Simulation summary

r2SCAN run on ferroelectric LiNbO₃ (R3c, no. 161), Ni substituting for Nb (remark: this charge state isn't settled) finished: closest nickel–oxygen distance, charge state -3 = 2.02 Å, off-center displacement of Ni (charge state -3) = 0.12 Å
r2SCAN run on zircon-type ZrSiO₄, Ni substituting for Si finished: closest nickel–oxygen distance, charge state -1 = 1.79 Å, off-center displacement of Ni (charge state -1) = 0.00 Å, closest nickel–oxygen distance, charge state -2 = 1.84 Å, off-center displacement of Ni (charge state -2) = 0.12 Å, closest nickel–oxygen distance, charge state -3 = 1.87 Å, off-center displacement of Ni (charge state -3) = 0.05 Å
r2SCAN run on cubic CeO₂, Ni substituting for Ce (remark: this charge state isn't settled) finished: closest nickel–oxygen distance, charge state +6 = 1.83 Å, off-center displacement of Ni (charge state +6) = 0.99 Å, closest nickel–oxygen distance, charge state +5 = 1.87 Å, off-center displacement of Ni (charge state +5) = 0.91 Å, closest nickel–oxygen distance, charge state +3 = 1.84 Å, off-center displacement of Ni (charge state +3) = 1.09 Å
HSE06 run on HfSiO4 (I41/amd), interstitial Ni finished: closest nickel–oxygen distance, charge state +3 = 1.81 Å, closest nickel–oxygen distance, charge state +2 = 1.92 Å, closest nickel–oxygen distance, charge state +1 = 1.90 Å, closest nickel–oxygen distance, charge state 0 = 1.86 Å, closest nickel–oxygen distance, charge state -2 = 1.95 Å, closest nickel–oxygen distance, charge state -4 = 2.06 Å